Calculated properties

## tetragonal CaRbH2F (P4/mmm, #123)
r2SCAN shifted to the HSE06 gap results
ordinary index n_o at 589 nm (E ⊥ c): 1.64
index of refraction for c-polarized light (589 nm): 1.61